DFT results

SevenNet-0 (machine-learned potential) predicts that Sc$_{3}$GaN (Pm-3m) has a bulk modulus of 113 GPa.
DFT (PBEsol) gives V3PtN (Pmmm) a bulk modulus of 255 GPa.
DFT (PBEsol) predicts that SnPbTe$_{2}$ (P4/mmm) has a bulk modulus of 47 GPa.
BEEF-vdW predicts that Ta$_{3}$Pt (Pm-3n) has a bulk modulus of 222 GPa.
PET-MAD-S 1.6 (machine-learned potential) predicts that ordered Mg$_{0.5}$Cd$_{0.5}$O (I-42d) has a bulk modulus of 114 GPa.
DFT (PBEsol) gives Sc$_{2}$NS (R3m) a bulk modulus of 149 GPa.
Stillinger-Weber (force field) predicts that ordered HgS$_{0.75}$Te$_{0.25}$ (Pmn2$_{1}$) has a bulk modulus of 61 GPa.
DFT (PBEsol) predicts that TiNb5N3 (Cm) has a bulk modulus of 267 GPa.
DFT (PBEsol) gives CsRbLi$_{2}$Te$_{2}$ (P4mm) a bulk modulus of 18 GPa.
MACE-MPA-0 (machine-learned potential) predicts that Gd$_{3}$ScC (Pm-3m) has a bulk modulus of 56 GPa.
PET-MAD-S 1.6 (machine-learned potential) predicts that Ga$_{2}$AlN$_{2}$P (Imm2) has a bulk modulus of 141 GPa.
MACE-MPA-0 (machine-learned potential) predicts that ScZrLiZn (P4mm) (remark: doubtful: it relaxed to a cell whose proportions differ from the given one's by over 8%) has a bulk modulus of 58 GPa.
PET-OMAD-S (machine-learned potential) gives Na$_{2}$Pb$_{2}$S$_{3}$ (C2/m) a bulk modulus of 23 GPa.
HISS gives YScSbAsO$_{8}$ (I-4m2) a bulk modulus of 158 GPa.
PET-MAD-S 1.6 (machine-learned potential) predicts that AuCuAl$_{2}$O$_{4}$ (P-6m2) has a bulk modulus of 176 GPa.
MACE-MPA-0 (machine-learned potential) predicts that Mg2ScCu3 (P4/mmm) has a bulk modulus of 67 GPa.
PET-MAD-S 1.6 (machine-learned potential) predicts that Hf$_{6}$Se$_{5}$S (P-62m) has a bulk modulus of 132 GPa.
MACE-MPA-0 (machine-learned potential) predicts that Ag$_{2}$Ga$_{2}$S$_{3}$Te (C2) has a bulk modulus of 47 GPa.
PET-OMat-S (machine-learned potential) predicts that MgSn5 (Cmmm) has a bulk modulus of 42 GPa.
PET-OMAD-S (machine-learned potential) gives LaInS$_{2}$ (R-3m) a bulk modulus of 58 GPa.
r2SCAN meta-GGA gives Ag$_{4}$Al (I4/m) a bulk modulus of 106 GPa.
DFT (PBEsol) predicts that BeHg$_{2}$Se$_{2}$Te (Imm2) has a bulk modulus of 54 GPa.
DFT (PBEsol) gives Ba$_{2}$SrPbTeS$_{3}$ (Pm) a bulk modulus of 42 GPa.
DFT (PBEsol) predicts that HfTaNbC3 (Imm2) has a bulk modulus of 305 GPa.
rigid-ion Morse (force field) predicts that Ba6MgZnO8 (R32) has a bulk modulus of 59 GPa.
PET-OMat-S (machine-learned potential) gives Ti5Rh3 (P4/mmm) a bulk modulus of 158 GPa.
EAM (force field) predicts that ordered Mo$_{0.5}$W$_{1.5}$Ta (Cmm2) has a bulk modulus of 259 GPa.
DFT (PBEsol) predicts that Cd$_{5}$MgS$_{4}$Te$_{2}$ (Pmm2) has a bulk modulus of 52 GPa.
PET-OMAD-S (machine-learned potential) predicts that Cd$_{3}$ZnS$_{3}$Te (R3m) has a bulk modulus of 57 GPa.
HSE06 hybrid DFT predicts that V6IrAl (Pm-3) has a bulk modulus of 228 GPa.
PET-OMAD-S (machine-learned potential) gives YScCSe (P-6m2) a bulk modulus of 105 GPa.
DFT (PBEsol) predicts that CsRbThSrS$_{4}$ (P2/m) has a bulk modulus of 39 GPa.